{"formula": "gaseous PdF2", "xc": "PBE0-D3(BJ)", "remark": "spin-orbit coupling is treated only roughly; a ground state's spin is unsure", "E_BS(M_S = 0) − E(S = 1) [kJ mol⁻¹]": 10.8}
{"formula": "gaseous NiCp2", "xc": "PBE0-D3(BJ)", "E_BS(M_S = 0) − E(S = 1) [kJ mol⁻¹]": 39.6}
{"formula": "gaseous Fe(allyl)2", "xc": "ωB97M(2)//PBE0-D3(BJ)", "E_BS(M_S = 0) − E(S = 1) [kJ mol⁻¹]": 49.7}
{"formula": "gaseous CoBr", "xc": "ωB97M(2)//PBE0-D3(BJ)", "E_BS(M_S = 0) − E(S = 1) [kJ mol⁻¹]": 70.6}
{"formula": "gaseous NiI2", "xc": "ωB97M(2)//PBE0-D3(BJ)", "E_BS(M_S = 0) − E(S = 1) [kJ mol⁻¹]": 38.9}
{"formula": "gaseous IrHF2", "xc": "PBE0-D3(BJ)", "E_BS(M_S = 0) − E(S = 1) [kJ mol⁻¹]": 29.2}
{"formula": "gaseous [MoBr5]2", "xc": "ωB97M(2)//PBE0-D3(BJ)", "remark": "a ground state's spin is unsure", "E_BS(M_S = 0) − E(S = 1) [kJ mol⁻¹]": 0.3}
{"formula": "gaseous Ru(Me-amd)2", "case": "Me-amd: N,N'-dimethylacetamidinato", "xc": "ωB97M(2)//PBE0-D3(BJ)", "E_BS(M_S = 0) − E(S = 1) [kJ mol⁻¹]": 28.7}
{"formula": "gaseous MoI4", "xc": "ωB97M(2)//PBE0-D3(BJ)", "E_BS(M_S = 0) − E(S = 1) [kJ mol⁻¹]": 27.2}
{"formula": "gaseous PtCl4", "xc": "r²SCAN-D4//PBE0-D3(BJ)", "E_BS(M_S = 0) − E(S = 1) [kJ mol⁻¹]": 7.9}
{"formula": "gaseous MoCl4(PMe3)2", "xc": "PBE0-D3(BJ)", "E_BS(M_S = 0) − E(S = 1) [kJ mol⁻¹]": 40.0}
{"formula": "gaseous PtF4", "xc": "r²SCAN-D4//PBE0-D3(BJ)", "remark": "spin-orbit coupling is treated only roughly", "energy of the broken-symmetry singlet relative to the triplet [kJ/mol]": 18.8}